Calculated properties

(101)-oriented alpha-cristobalite SiO₂ with 4.9 surface NH₂ sites per nm², band of the antisymmetric Si-C stretch of CH3 bonded to Si (mixed with the symmetric Si-N stretch of NH bonded to two Si; the higher in wavenumber of 2 such; one mode per cell) at the reacting site after the step N-H* + SiMe3(NMe2) → N-SiMe3* + HNMe2, 1.6 nm² cell by rev-vdW-DF2 (remark: not checked against measurements; one of several forms of this termination; the product may have lower forms) -> absolute IR intensity A per cell (E-field perpendicular to the surface) 0.0 km/mol
pristine Si(001)(2×1), band of the symmetric Si-Cl stretch of Cl bonded to Si (mixed with the Si-Si stretch of Si bonded to three Cl and Si; the higher in wavenumber of 2 such; one mode per cell) at the reacting site after the step SiHCl3(g) → SiCl3* + H* (at the two atoms of one dimer (bare Si and bare Si)), 2.4 nm² cell by DFT (PBEsol) (remark: not checked against measurements; the product may have lower forms) -> absolute IR intensity A per cell (E-field perpendicular to the surface) 12 km/mol